{"formula": "LuNiSb", "sg": "F-43m", "case": "on the lattice of TiNiSb", "xc": "GGA-PBEsol", "highest spin magnetic moment among all atomic sites [Bohr magnetons]": 0.000}